DFT results

## Al2S2IBr (space group Cm), +3.6% shear strain between [010] and [100]
PET-OMat-S+D3(BJ) (machine-learned potential) results
elastic strain energy: 1.027 meV per atom
shear stress component: 0.331 GPa

## cubic CoMn2Sn (space group F-43m), -2% biaxial strain in the (111) plane
MACE-MPA-0 (machine-learned potential) results
elastic strain energy: 10.54 meV per atom
average in-plane stress (σ_xx + σ_yy)/2 (tensile > 0): -6.353 GPa

## orthorhombic Cd5MgTe6 (space group C222), +3% shear strain between [010] and [001]
PBEsol results
elastic strain energy: 1.818 meV per atom
shear stress component: 0.571 GPa

## monoclinic ordered Mg0.5Zn0.5O (space group C2/m), -1% uniaxial strain along [010]
LDA results
elastic strain energy: 0.830 meV per atom
stress along the uniaxial loading direction (positive for tension): -2.921 GPa

## Cu5Si (space group P-62m), -3% uniaxial strain along [11-20], other dimensions held
PET-MAD-S 1.6 (machine-learned potential) results
elastic strain energy: 8.099 meV per atom
stress along the uniaxial loading direction (positive for tension): -7.828 GPa

## Zn3In2O6 (space group R3m), +3% biaxial strain in the (0001) plane, other dimensions held
r2SCAN results
elastic strain energy: 25.29 meV per atom
average in-plane stress (σ_xx + σ_yy)/2 (tensile > 0): 9.835 GPa

## monoclinic CGe2Si4Sn (space group Cm), -4.5% biaxial strain in the (001) plane
PET-OMat-S (machine-learned potential) results
elastic strain energy: 36.97 meV per atom
average in-plane stress (σ_xx + σ_yy)/2 (tensile > 0): -6.370 GPa

## hexagonal ordered Sn0.5Ge0.5 (space group P-6m2), +1.5% uniaxial strain along [0001]
GFN1-xTB (tight binding) results
elastic strain energy: 1.873 meV per atom
stress along the uniaxial loading direction (positive for tension): 1.328 GPa